First-principles data

C12Br8N4S2 (space group C2/m, monoclinic) by HSE06+D3(BJ) (remark: doubtful: it includes the strain energy of another functional's geometry) -> formation energy per atom 0.39 eV atom⁻¹
MnCo3Ni12 (space group P4/mmm, tetragonal) by DFT-HSE06 (remark: doubtful: it includes the strain energy of another functional's geometry) -> formation energy per atom -0.12 eV atom⁻¹
AgGa (space group Pm-3m, cubic) by PET-OMat-S (machine-learned potential) -> formation energy per atom 0.07 eV atom⁻¹
ScGaB2O6 (space group R-3, rhombohedral) by DFT-PBEsol -> formation energy per atom -2.67 eV atom⁻¹
MgBeSe2 (space group I-42d, tetragonal) by BEEF-vdW -> formation energy per atom -0.99 eV atom⁻¹
Al6In2N (space group Fm-3m, cubic) by DFT-HSE06 (remark: doubtful: it includes the strain energy of another functional's geometry) -> formation energy per atom 0.13 eV atom⁻¹
ScB4As5 (space group I-4, tetragonal) by PET-MAD-S 1.6+D3(BJ) (machine-learned potential) -> formation energy per atom -0.02 eV atom⁻¹
CuAlS2 (copper aluminum sulfide) (space group R3m, rhombohedral) by GAM (remark: doubtful: it includes the strain energy of another functional's geometry) -> formation energy per atom -0.30 eV atom⁻¹
Ca4SnSiO8 (space group Cmmm, orthorhombic) by DFT-r2SCAN -> formation energy per atom -2.91 eV atom⁻¹
Hf4Pt3Au (space group Pm) by r2SCAN+rVV10 -> formation energy per atom -1.04 eV atom⁻¹
RbBaTeF (space group P4/nmm, tetragonal) by AM05 (remark: doubtful: it includes the strain energy of another functional's geometry) -> formation energy per atom -2.10 eV atom⁻¹
Ta2Ge (space group I4/mmm, tetragonal) by AM05 -> formation energy per atom -0.21 eV atom⁻¹
SnP2O6F2 (space group P-3, trigonal) by optPBE-vdW (remark: doubtful: it includes the strain energy of another functional's geometry) -> formation energy per atom -2.28 eV atom⁻¹
InSiO (space group R-3m, rhombohedral) by DFT-r2SCAN -> formation energy per atom -0.76 eV atom⁻¹
ordered W0.5Mo0.5S2 (space group Amm2, orthorhombic) by rev-vdW-DF2 -> formation energy per atom -1.00 eV atom⁻¹
FeSi (iron monosilicide) (space group P6/mmm, hexagonal) by MS2 (remark: doubtful: it includes the strain energy of another functional's geometry) -> formation energy per atom -0.12 eV atom⁻¹ [measured: FeSi (P213): formation enthalpy = -80.4 kJ/mol (298 K)]
AgCu5 (space group P-3m1, trigonal) by rev-vdW-DF2 (remark: doubtful: it includes the strain energy of another functional's geometry) -> formation energy per atom 0.08 eV atom⁻¹
AlRu2MoN4 (space group P3m1, trigonal) by RPA@r2SCAN -> formation energy per atom 0.16 eV atom⁻¹
Cu2Au2In3Sn (space group Pmm2, orthorhombic) by DFT-r2SCAN -> formation energy per atom -0.09 eV atom⁻¹
C11H17NO3 (space group P1) by r2SCAN+D4 -> formation energy per atom -0.27 eV atom⁻¹
BAlPSb (space group Fmm2) by DFT-r2SCAN -> formation energy per atom 0.00 eV atom⁻¹
AgSnSb (space group F-43m, cubic) by DFT-r2SCAN -> formation energy per atom 0.12 eV atom⁻¹
TlAgCdS2 (space group P2/c, monoclinic) by DFT-PBEsol -> formation energy per atom -0.30 eV atom⁻¹
SbOI3 (space group C2/m, monoclinic) by DFT (LDA) (remark: doubtful: it includes the strain energy of another functional's geometry) -> formation energy per atom -0.67 eV atom⁻¹